{"formula": "Rh4ScSn7", "sg": "Imma", "case": "middle pair", "xc": "HSE06", "DOS within ~0.4 eV of E_F [states/eV per atom]": 0.350}